First-principles data

When Chevrel phase Mo6CaS8 (DFT-r2SCAN optimised crystal structure) is calculated with HSE06 + Boltzmann transport with a constant mean free path (remark: not checked against measurements), the three-axis average of the transverse orbital MR at a field-mean free path product of 100 T nm is 1.8 %, the three-axis average of the transverse orbital MR at a field-mean free path product of 1000 T nm is 53 %, the longitudinal orbital magnetoresistance Δρ/ρ at Bℓ = 100 T nm, averaged over three axes is 0.80 % and the longitudinal orbital magnetoresistance Δρ/ρ at Bℓ = 1000 T nm, averaged over three axes is 17 %. We ran r²SCAN + Landauer transport on Cl solute at the Cu Σ5(210)[001] STGB (fcc) (replacing Cu, 7.0 solute atoms per nm²) (remark: this method missed its lab check on pure metals' clean boundaries; the solute changed the boundary's structure; the solute may have parted the grains; may not be converged) and found that its excess specific resistance relative to the clean boundary is 4.88 fΩ m², its RA product is 5.03 fΩ m², its R̄ is 85.3 % and its Landauer conductance per unit area is 0.1698 ×10¹⁵ S/m². When the cleavage of the Si–H bond in the Si(OSiH3)3–H cluster model of native silicon oxide by OH⁻ in aqueous solution (3 added explicit waters, c(etchant) = 1 mol/L, along the associative path) is calculated with ωB97M-V/C-PCM//B3LYP-D4 (remark: this method missed its lab check; the change with temperature is unreliable), the log10 of the reaction rate per bond in 1/s from the Eyring equation at 80 °C with 1 M etchant is 3.5. When the reaction SiMe3Cl → C3H8ClSi* + H* (by C-H scission; SiMe3Cl = chlorotrimethylsilane) on bare Ru(0001) surface (A = 1.01 nm², P = 10 Pa) is calculated with transition-state theory on optB88-vdW//r²SCAN+rVV10 (remark: r2SCAN+rVV10 missed its lab check on sticking probabilities), the kB T² d ln k/dT for the reaction from the adsorbed state at 250 °C is 0.57 eV, the log10 of the first-order rate constant for reaction of the adsorbed species, in s⁻¹, at 250 °C is 6.8, the log kb (base 10, backward reaction, s⁻¹) at 250 °C is 3.5 and the log10 of the reactive uptake coefficient at 250 °C is -2.6. When the wet-etch step in which aqueous F⁻ breaks the Si-O bond of the SiO2 cluster model SiF3-OSi(OH)2F (3 added explicit waters, c(etchant) = 1 mol/L, along the associative path) is calculated with ωB97M-V/SMD//B3LYP-D4 (remark: this method missed its lab check), the Gibbs free energy barrier at 25 °C (largest rise from the reactants or any preceding minimum) is 45.8 kJ mol⁻¹ and the log10 of the reaction rate per bond in 1/s from the Eyring equation at 25 °C with 1 M etchant is 4.8. We ran r²SCAN+rVV10 on a gain peak (mostly the symmetric C-H stretch of CH3 bonded to Si) in the infrared difference spectrum (after less before, reacting groups only, field normal to the surface, 20 cm-1 line width) of the step Si-H* + SiMe3(NMe2) → Si-SiMe3* + HNMe2 on Si0.5Ge0.5(100)-(2×1), with one H on each dimer atom (1.2 nm² cell) (remark: not checked against measurements; this method's intensities are noisy on Si and Ge, and weak ones by twofold or more; one random arrangement of the alloy; the product may have lower forms) and found that its IR intensity gain per cell, expressed as a single line of equal peak height is 7.5 km/mol. We ran rev-vdW-DF2 on the surface reaction SiCH3* → CH3* + Si* on the Si-terminated NiSi2(111) surface (remark: this method missed its lab check) and found that its Ea from the adsorbed reactant is 0.99 eV. We ran PBEsol ΔSCF on r²SCAN+rVV10 geometries on a C atom (bonded to H and 2 C, and to Ti of the surface) of intact adsorbed pyridine on clean (001)-oriented C54 TiSi2 surface (areal coverage of 0.64 per square nanometer) (remark: its lab check passed, but had no case like this; the thin slab distorts; the surface is metastable, as it has a lower form) and found that its C 1s XPS peak position on a Fermi-referenced binding-energy scale calibrated with one measured line is 284.08 eV. We ran ωB97M-V//ωB97X-D3(BJ) on the dissociation of gas-phase FeI2⁺ into FeI⁺ and I (remark: not checked against measurements; includes a large, rough spin-orbit shift; unsure, as CCSD(T) disagrees; a ground state's spin is unsure) and found that its energy of dissociation at 0 K is 1.39 eV. When interstitial hydrogen in amorphous Ga2O3 (realization no. 2 of the 180-atom cell) is calculated with r²SCAN (remark: a learned potential made the glass; the activation energy is too high, to judge by measurements), the long-range migration barrier from the lowest-energy site, charge state +1 is 1.24 eV. When an In atom (bonded to 5 O; to 6 O without the defect; 2.38 Å from the defect) at an O vacancy (charge 0; the missing O was bonded to 1 In, 1 Ga and 2 Zn; nearest metals Ga at 1.7 Å, Zn at 1.8 Å, Zn at 2.3 Å, In at 2.4 Å and Zn at 3.2 Å) in a-InGaZnO4 is calculated with HSE06 on r²SCAN geometries (remark: such values missed their lab check, which had only other elements; a learned potential made the glass), the nuclear quadrupole interaction constant C_Q(¹¹⁵In) is -304 MHz. We ran transition-state theory on RPBE//r²SCAN+rVV10 on the reaction C (adatom) + Ge (top layer) → C (top layer) + Ge (adatom) (an adatom's exchange into the top layer) on clean Si(001)-2×1, with its top layer of Ge (2.36 nm² cell) (remark: not checked against measurements) and found that its log10 of the rate constant in s⁻¹ at 400 °C is 6.5, its log10 of the rate constant in s⁻¹ at 600 °C is 7.9, its log10 of the rate constant in s⁻¹ at 800 °C is 8.8 and its log10 of the rate constant in s⁻¹ at 1000 °C is 9.4. We ran LAK + Boltzmann transport with a constant relaxation time on cubic CaLi2 [No. 227] (DFT-r2SCAN optimised crystal structure) (remark: the same calculation in r2SCAN missed its lab check on Hall coefficients for a constant mean free path) and found that its weak-field ordinary Hall coefficient at 295 K is -1.82 ×10⁻¹⁰ m³/C. When gaseous GeMe(NH2) (name: amido(methyl)germanium) is calculated with ωB97M-V//ωB97X-D3(BJ) (remark: not checked against measurements), the IE_v is 8.54 eV and the first adiabatic ionization energy is 8.16 eV. When wurtzite GaN ((0001) film at +3% biaxial strain, single domain) is calculated with DFT-LDA (remark: not checked against measurements), the d33,f along the film normal is 3.33 pm/V. We ran HSE06 on r²SCAN+rVV10 geometries on titanium-doped o-HfO2 (Pbcn), dopant content 6.25% of cation sites (film constrained in plane to the (111) net of the polar phase, biaxially strained by +3%, own lowest-energy orientation, alloy modeled by one Hf30Ti2O64 SQS) (remark: not checked against measurements) and found that its calculated band gap Eg (counting any defect levels) is 5.21 eV. We ran r²SCAN+rVV10 on the monoclinic polymorph of HfO2 (P21/c) with 12.5% overall cation-site Ce occupancy built up by filling adjacent cation layers in turn parallel to the bc plane of the polar phase (relaxed lattice, Hf28Ce4O64 simulation cell) and found that its mass density ρ is 9.707 g/cc and its effective frequency of the polar phonons is 330 cm^-1. When the gas-phase dissociation In(NHMe)3⁺ → In(NHMe)2⁺ + NHMe is calculated with ωB97M-V//ωB97X-D3(BJ) (remark: not checked against measurements), the energy of dissociation at 0 K is 1.58 eV. We ran B3LYP-D4/C-PCM with 12 explicit outer waters on the [ZrCl3(OH)(H2O)2] species in an aqueous medium (singlet state, octahedral geometry) and found that its average Zr–Cl bond length is 2.495 Å, its mean Zr–O(hydroxido) bond length is 1.928 Å, its mean bond length ⟨Zr–Ow⟩ is 2.245 Å, its total number of HBs donated to the outer solvating waters is 5 and its number of H-bonds accepted from outer-shell waters is 2. When the band of the symmetric C-H stretch of CH3 bonded to N (2 modes per cell) at the reacting site after the step O-H* + O-Hf(NEtMe)3* → (O)2Hf(NEtMe)2* + HNEtMe (earlier: Hf(NEtMe)4 binds at O-H and loses NEtMe as HNEtMe) on amorphous SiO2 with 4.1 OH per nm² (1.5 nm² cell) is calculated with rev-vdW-DF2 (remark: one small patch, and a learned potential made the glass; the product may have lower forms), the average length of the stretching bonds is 1.108 Å. When the gas-phase reaction S(OiPr)2 → S(OH)(OiPr) + propene is calculated with transition-state theory on r²SCAN-D4//PBE0-D3(BJ) (remark: not checked against measurements), the lg(k∞/s⁻¹) at T = 200 °C is -6.1, the lg(k∞/s⁻¹) at T = 300 °C is -2.5 and the lg(k∞/s⁻¹) at T = 400 °C is 0.0. We ran r²SCAN+rVV10 on the W/o-HfO2/W stack in short circuit ((001)-oriented Pca2_1 film, (110)-oriented metal) (6 cation layers thick, bcc W strained to match the film, single domain with abrupt interfaces, polarization relative to cubic fluorite) (remark: not checked against measurements; the film is so thin that its interfaces distort its middle) and found that its out-of-plane electric field E_film (negative if opposed to the polarization P) is 2.1 MV/cm. When gaseous Mo(EtCp)2H2 (name: bis(ethylcyclopentadienyl)dihydridomolybdenum) is calculated with binary-encounter-Bethe (BEB) theory on Hartree-Fock orbitals with an ωB97M-V threshold (remark: not checked against measurements; Hartree-Fock's electronic state may differ from DFT's), the total EI cross section (50 eV) is 37.0 Å², the total EI cross section (70 eV) is 38.9 Å², the total EI cross section (100 eV) is 37.7 Å², the total EI cross section (200 eV) is 29.7 Å², the total EI cross section (500 eV) is 17.3 Å² and the total EI cross section (1000 eV) is 10.5 Å². We ran harmonic transition-state theory on optB88-vdW//rev-vdW-DF2 on RhCl(PF3)2* → RhCl(PF3)* + PF3* on CH3-precovered Rh(111) (6.4 CH3/nm²) (periodic surface cell of 1.57 square nanometres) (remark: the same calculation in rev-vdW-DF2 missed its lab check on clean surfaces' barriers; the barrier may be too high, as the path starts above the reactants' lowest state; may be too fast, as any rise to the separated fragments isn't counted) and found that its base-10 logarithm of the forward reaction rate constant in s⁻¹ at 200 °C is 3.2, its base-10 logarithm of the forward reaction rate constant in s⁻¹ at 300 °C is 4.8, its base-10 logarithm of the forward reaction rate constant in s⁻¹ at 400 °C is 6.0 and its log10 of the reactive sticking probability at 300 °C, assuming no blocking by the layer is 0.0. When CH3CH* → CH3C* + H* on Mo(321) is calculated with r²SCAN+rVV10//rev-vdW-DF2 (remark: the same calculation in rev-vdW-DF2 missed its lab check), the Ea from the adsorbed reactant is 0.31 eV. We ran PBE0-D3(BJ)/SMD//B3LYP-D4 on aqueous acid attack by H3O⁺ on cluster-modeled SiO2 (Si(OH)3-OSiH3) with hydrolytic Si-O bond rupture (1 further explicit water, etchant at 1 mol/L, associative path) (remark: this method missed its lab check; with so few waters the separated reactants lie too high, so the etchant seems too reactive) and found that its relative Gibbs energy of the pre-reactive complex (25 °C, separated reactants as zero) is 18.1 kJ mol⁻¹, its Gibbs free energy of the intermediate (adduct) relative to the separated reactants at 25 °C is 80.1 kJ mol⁻¹ and its G_rel of the product complex (25 °C, reference: infinitely separated reactants) is 44.6 kJ mol⁻¹. When the Se–Ag pair (neutral atoms, isolated) (lowest electronic state found, relative to the separated-atom limit) is calculated with scalar-relativistic ωB97M-V (remark: not checked against measurements), the interaction energy ΔE_int at 1.3 Å is 43.31 eV, the interaction energy ΔE_int at 1.4 Å is 27.06 eV, the interaction energy ΔE_int at 1.5 Å is 16.60 eV, the interaction energy ΔE_int at 1.6 Å is 9.780 eV, the interaction energy ΔE_int at 1.8 Å is 2.373 eV and the interaction energy ΔE_int at 2 Å is -0.741 eV. When layered hexagonal phase of AlN with an erbium cation fraction of 50%, constrained to stay flat (no applied stress, one SQS realization with cell contents Al24Er24N48) is calculated with r²SCAN+rVV10 (remark: not checked against measurements), the energy relative to the wurtzite phase is 138.4 meV per formula unit. We ran scalar-relativistic r²SCAN on an isolated pair of neutral Cl and Xe atoms (lowest electronic state found, positive if the Xe end is positive) and found that its dipole moment at a separation of 2 Å is 0.92 D, its dipole moment at a separation of 2.2 Å is 1.85 D, its dipole moment at a separation of 2.4 Å is 2.32 D, its dipole moment at a separation of 2.6 Å is 2.44 D and its dipole moment at a separation of 2.8 Å is 2.30 D. When SiH3SiH2SiH2* → SiH2SiH2* + SiH3* on Si-terminated tetragonal MoSi2(112) is calculated with r²SCAN+rVV10//rev-vdW-DF2 (remark: not checked against measurements), the reaction energy E_rxn, non-interacting separate adsorbates is -0.91 eV. When the reaction N-H* + Ge2H6 → N-GeH2(GeH3)* + H2 on a-Si2N2O with mixed termination (1.7 NH2 + 3.4 OH + 3.4 NH per nm²) (A = 1.18 nm², P = 10 Pa) is calculated with transition-state theory on HSE06-D3(BJ)//r²SCAN+rVV10 (remark: r2SCAN+rVV10 missed its lab check on sticking probabilities; its edge-sharing tetrahedra may be unusually reactive; one patch of a glass that a learned potential made; the slab has a lower form; with estimated vibrations), the log10 of the site-normalized net reaction rate in s⁻¹ at 150 °C, with competing channels neglected is -16.1, the log10 of the site-normalized net reaction rate in s⁻¹ at 250 °C, with competing channels neglected is -13.2, the log10 of the site-normalized net reaction rate in s⁻¹ at 350 °C, with competing channels neglected is -11.2 and the log10 of the site-normalized net reaction rate in s⁻¹ at 450 °C, with competing channels neglected is -9.7. When a surface Al atom (bonded to 5 O, and to F of the adsorbate; 1.9 Å below the adsorbate-free surface's top heavy atom) beside intact adsorbed HfF4 on amorphous Al2O3 surface at a coverage of 7.2 OH per nm² (areal coverage of 0.90 per square nanometer) is calculated with PBEsol ΔSCF on r²SCAN+rVV10 geometries (remark: its lab check passed, but had no case like this; one small patch, and a learned potential made the glass; the surface is metastable, as it has a lower form; a bond of the surface opens), the ΔBE(Al 2p3/2) vs. the substrate peak is 0.61 eV.